Simulation summary

WO3(001) (monoclinic, clean surface), ordered monolayer of the amine C4H11N (R-NH2 → RNH2*, R = butyl), 3.69 molecules/nm², 2 per cell | r²SCAN+rVV10 on rev-vdW-DF2 geometries (remark: this kind of calculation missed its lab check; such changes were mostly too negative) | Φ_coated − Φ_uncoated (step in E_vac at zero band bending) -2.15 eV
SiClF adsorbed on the (131) surface of C54-phase TiSi2 with mixed Si/Ti termination (lattice parameters a < b < c) | rev-vdW-DF2 (remark: this method missed its lab check; some starts fell apart, so it may be short-lived) | energy of formation from HF(g), SiH4(g), HCl(g) and H2(g) -3.56 eV
the gas-phase dissociative ionization e⁻ + WOCl4(NCMe) → WOCl3(NCMe) + Cl⁺ + 2 e⁻, NCMe: acetonitrile | PBE0-D3(BJ)//ωB97X-D3(BJ) (remark: not checked against measurements) | minimum energy thermochemically required for the reaction at 0 K 15.49 eV
reaction Rh(EtCp)(chd)(g) + 13 NH3(g) → Rh(s) + 13 HCN(g) + 43/2 H2(g), chd: 1,3-cyclohexadiene | optB88-vdW//rev-vdW-DF2 (remark: this method missed its lab check, putting depositions too far uphill) | reaction energy without zero-point or thermal corrections 26.54 eV | reaction free energy at 200 °C with each gas at 1 bar 8.33 eV | reaction free energy at 300 °C with each gas at 1 bar 5.57 eV | reaction free energy at 400 °C with each gas at 1 bar 2.76 eV